r2SCAN+rVV10 run on initially bare Rh(100), after adsorbing 0.9 N per nm², 1.15 nm² cell (remark: its electronic state is in doubt) finished: number of broken back bonds in the cell = 0
r2SCAN+rVV10 run on F-covered 4H-SiC(11-20) (bare starting surface, 1.9 F nm⁻²), 1.07 nm² surface cell finished: number of broken back bonds in the cell = 0
r2SCAN+rVV10 run on AlN(0001), with OH on three in four of the top Al atoms and H2O on the rest, after adsorbing 1.0 HCl per nm², 1.00 nm² cell (remark: a rebuilt layer, which a real surface needn't reach; the polar slab has an unscreened field; the starting surface has a lower form) finished: number of broken back bonds in the cell = 3